| Compound | Case | Theory | Remark | Atoms-in-molecules (AIM) charge on C in the ground state [e] | Bader atomic charge q(C) in the core-hole final state, hole charge counted [e] | Adsorbate's uptake of Bader electrons in response to core ionisation (overstates the charge transfer) | Spread of the C 1s initial-state shifts across like atoms (highest minus lowest) [eV] |
|---|---|---|---|---|---|---|---|
| β-Si3N4 (0001) with surface densities of 6.0 nm⁻² for NH2 and 6.0 nm⁻² for NH | C atom (in C7H13N2Zr; bonded to 3 H and N; one of 2 alike) of the adsorbed product of the step N-Zr(C5H5)(NMe2)2* + NH3 → N-Zr(C5H5)(NH2)(NMe2)* + HNMe2 (earlier: ZrCp(NMe2)3 binds at N-H and loses NMe2 as HNMe2), coverage 0.67 per nm² | r2SCAN on r2SCAN+rVV10 geometries | the product may have lower forms | 0.36 | -0.76 | 0.11 | 0.10 |